Computed values

formula  system  method  remark  change in work function on coating [eV]
clean Cu(111) single-crystal surface  ordered monolayer of the alkyne C8H6 (R-C≡CH → RCC* + ½ H2, R = phenyl), molecular coverage 4.55 nm⁻², 2 per periodic cell  r2SCAN+rVV10 on rev-vdW-DF2 geometries  this kind of calculation missed its lab check; such changes were mostly too negative  -1.88